altaite (lead telluride) was studied in HSE06, where its heat of formation equals -0.47 eV per atom. Measurements on it find a formation enthalpy of -70.91 kJ/mol (altaite, 298 K).